Computed values

CaAcSi (P63/mmc) by r2SCAN meta-GGA → formation energy -0.38 eV/atom
orthorhombic PdAgAu (Imm2, No. 44) by r2SCAN meta-GGA → formation energy -0.11 eV/atom
tetragonal MgZrCu₂Sn₂ (P4̄m2, No. 115) by r2SCAN meta-GGA → formation energy -0.31 eV/atom
orthorhombic Nd₂NiPbSb (Pmm2, No. 25) by DFT (PBE) → formation energy -0.70 eV/atom